Calculated properties

AgCuHgSnSe₄ (I4̄, tetragonal) | r2SCAN+rVV10 | field gradient Vzz (Hg) -9.34 ×10²¹ V/m² | field gradient's asymmetry (Hg) 0.00 | quadrupole coupling size (Hg) 87.4 MHz | highest NQR line (Hg) 43.7 MHz
Na₂CuMnO₄ (P2/m, monoclinic) | r2SCAN+SOC | orbital moments (spins along [−0.59 0 1], Mn) -0.017 μB | orbital moments (spins along [1 0 0.81], Mn) -0.003 μB
Bi2TeO6 (P21/c), C on O's site, site 4e at 0.31 0.15 0.01, in equilibrium with the phases into which the crystal would decompose | r2SCAN with HSE06 band edges | formation energy with Fermi level at valence band top (charge +4) -2.10 eV | formation energy with Fermi level at valence band top (charge +3) 0.47 eV
Y3RuSe (P21/m), 99Ru Mössbauer spectrum | r2SCAN+rVV10 | isomer shift against Ru metal (Ru) 0.16 mm/s | quadrupole coupling (Ru) -0.52 mm/s | field gradient Vzz (Ru) -6.66 ×10²¹ V/m² | field gradient's asymmetry (Ru) 0.25
AuAlS₂ (P6₃/mmc, hexagonal), hole-type charge carriers | r2SCAN+SOC | highest power factor over relaxation time (with a coefficient of at least 100 microvolt per K, 300 K) 24 ×10¹⁰ W/(m K² s)
TiV₆Mo₂ (C2/m, monoclinic) | r²SCAN | elastic constant (C44) 32.0 GPa
open-framework Si (Si24) (Cmcm) | HSE06+SOC | undoped Seebeck coefficient (c, 900 K) 2 μV/K
Cs₃LiNp₃S₈ (R3̄m, rhombohedral) | r2SCAN+rVV10 | mean Bader basin volume (Cs) 36.9 Å³ | mean Bader basin volume (Li) 4.2 Å³ | mean Bader basin volume (Np) 19.3 Å³ | mean Bader basin volume (S) 33.1 Å³
TiNbPt2 (Cmmm) | r²SCAN | field gradient Vzz (Pt) -10.5 ×10²¹ V/m² | field gradient's asymmetry (Pt) 0.05
Ga(010) on top of MgO(001) (rock salt type) | r2SCAN+rVV10 (remark: this method failed a lab check: a work of adhesion's change between two substrates) | work of separation 0.55 J/m² | work of adhesion (at most twice the metal's surface energy) 0.55 J/m²
LaMnRuGe₂ (I4̄m2, tetragonal) | r2SCAN+SOC | orbital moments (spins along c, La) 0.000 μB | orbital moments (spins along c, Mn) 0.021 μB | orbital moments (spins along a, La) -0.002 μB | orbital moments (spins along a, Mn) 0.023 μB | orbital moments (spins along a, Ru) 0.021 μB
HgBeSe2 (P-4m2) | r²SCAN | field gradient's asymmetry (Se) 0.03
AuSn₄Sb (Cmcm, orthorhombic), gold-197 Mössbauer spectra | r²SCAN | quadrupole splitting (Au) -0.89 mm/s | field gradient Vzz (Au) -8.30 ×10²¹ V/m² | field gradient's asymmetry (Au) 0.22
Li₂AgNpSe₄ (P2/m, monoclinic) | r²SCAN | mean Bader basin volume (Li) 3.9 Å³ | mean Bader basin volume (Ag) 18.6 Å³ | mean Bader basin volume (Np) 19.8 Å³ | mean Bader basin volume (Se) 32.4 Å³
SrMg₅Ir₂ (Immm, orthorhombic), iridium-193 Mössbauer spectra | r²SCAN | quadrupole splitting (Ir) -0.65 mm/s | field gradient Vzz (Ir) -3.77 ×10²¹ V/m² | field gradient's asymmetry (Ir) 0.90
NbFeCoAl (F4̄3m, cubic) | r2SCAN+SOC | orbital moments (spins along c, Fe) 0.028 μB | orbital moments (spins along a, Fe) 0.028 μB
Ba₆Ge₂N (P2₁/c, monoclinic) | r²SCAN | magnetic moment 0.00 μB/atom
PrAuSb₂ (P4/nmm, tetragonal) | r2SCAN+rVV10 | field gradient Vzz (Au) -2.32 ×10²¹ V/m² | field gradient's asymmetry (Au) 0.00 | quadrupole coupling size (Au) 30.7 MHz | highest NQR line (Au) 15.3 MHz
Sr₂CoOsO₆ (P1̄, triclinic), osmium-189 Mössbauer spectra | r²SCAN | quadrupole coupling (Os) -8.74 mm/s | field gradient Vzz (Os) -12.3 ×10²¹ V/m² | field gradient's asymmetry (Os) 0.64
Cu₂HgSiTeS₃ (Cm, monoclinic), interstitial hydrogen atom | HSE06 | transition level above valence band (+1/-1) 0.85 eV | transition level below conduction band (+1/-1) 0.35 eV
rhombohedral GeTe(112̄0) on a c-BN(100) substrate | r2SCAN+rVV10 | shortest distance across 1.96 Å
BaRuO₄F (P1̄, triclinic) | r2SCAN shifted to the HSE06 gap | theoretical onset above band gap 0.08 eV | onset of direct absorption at 10 per μm 2.52 eV | direct absorption at 589 nm 0.19 per μm | efficiency of an ideal solar cell 0.5 μm thick by direct absorption 14.5 %
ternary skutterudite Ge₃Ir₂S₃ (R3̄, rhombohedral), chlorine substituting for sulfur, site 18f at 0.03 0.19 0.83 | DD-RSH-CAM | transition level above valence band (+1/0) 0.97 eV | transition level below conduction band (+1/0) 0.46 eV | transition level above valence band (0/-1) 1.07 eV | transition level below conduction band (0/-1) 0.36 eV
Rh₃PdPt₄ (I4/mmm, tetragonal) | r2SCAN+SOC | orbital moments (spins along c, Pd) 0.018 μB | orbital moments (spins along c, Pt) 0.074 μB | orbital moments (spins along a, Pd) 0.002 μB | orbital moments (spins along a, Pt) 0.077 μB
amorphous Ti₀.₉Sr₀.₁O₁.₉/GaN stack | r2SCAN with hybrid band edges (remark: a learned potential made the glass; this method missed its lab check) | hole barrier 0.973 eV
PtSe₂(0001) on a Zn₂SnO₄(001) [spinel (100)] substrate | r2SCAN+rVV10 | interface dipole -0.33 eV
ordered Rb₀.₅K₀.₅F₃ (C2/m, monoclinic) | r2SCAN shifted to the HSE06 gap | refractive index at 589 nm (at 42° from c) 1.29 | refractive index at 589 nm (at 44° from a) 1.29 | refractive index at 589 nm (along b) 4.39
FeCoPt (P63/mmc) | r2SCAN+SOC | orbital moments (spins along c, Fe) 0.071 μB | orbital moments (spins along c, Co) 0.036 μB | orbital moments (spins along a, Fe) 0.073 μB | orbital moments (spins along a, Co) 0.061 μB | orbital moments (spins along a, Pt) 0.072 μB
Li₂FeO₃ (C2/m, monoclinic) | r2SCAN+SOC | orbital moments (spins along [−0.96 0 1], Fe) 0.002 μB | orbital moments (spins along [101], Fe) 0.017 μB
La₃AuZn (Cmcm, orthorhombic), gold-197 Mössbauer spectra | r²SCAN | quadrupole splitting (Au) -0.23 mm/s | field gradient Vzz (Au) -2.17 ×10²¹ V/m² | field gradient's asymmetry (Au) 0.31
TiTaCuAu (P4mm, tetragonal) | r²SCAN | quadrupole coupling size (Cu) 0.409 MHz | highest NQR line (Cu) 0.205 MHz
Ta₂O₅ (Cm, monoclinic) | r²SCAN | rms displacement along one axis at 0 K (Ta) 0.028 Å | rms displacement along one axis at 0 K (O) 0.055 Å